Calculated properties

Calculations on monoclinic C6H8NO3P in P21 with HSE06 hybrid DFT yield a calculated least direct gap of 5.08 eV and a calculated band gap with spin-orbit coupling of 5.08 eV.

Calculations on orthorhombic GaLaCaGe in Amm2 with r2SCAN meta-GGA yield an absorption of a small sphere in water (400 to 700 nm) of 14 μm²/μm³ and an absorption of a small sphere in water (700 to 1350 nm) of 5.2 μm²/μm³.

Calculations on tetragonal AuNi4Sc5 in P4/mmm with r2SCAN meta-GGA yield a resistivity times mean free path along worst axis of 8.47 ×10⁻¹⁶ Ω m².

Calculations on tetragonal TaTiY2Si2 in P-4m2 with r2SCAN meta-GGA yield a shear modulus of 59.3 GPa, a Young's modulus of 149 GPa, a Poisson ratio of 0.26, a density of 6.21 g/cm³, a hydrostatic bulk modulus of 102 GPa and a universal anisotropy index of 0.75.